monoclinic ZrO$_{2}$ (space group P2$_{1}$/c, no. 14), Co at the Zr position (Co$_\text{Zr}$), charge -1, spin 2, about C1 symmetry, nucleus: O with 1 Co at 1.89 Å and 2 Zr at 2.06 to 2.16 Å, 1.89 Å from the atom with the most spin by r2SCAN on HSE06 geometries → ¹⁷O quadrupolar coupling constant C$_{Q}$ -2.17 MHz, ∫(ρ↑ − ρ↓) dV over the atom's Voronoi cell 0.235 electrons